Simulation summary

CoO4Rb4 (No. 137) / r2SCAN+U / mean Rb Bader volume: 25.1 Å³ / mean Co Bader volume: 8.5 Å³ / mean O Bader volume: 18.2 Å³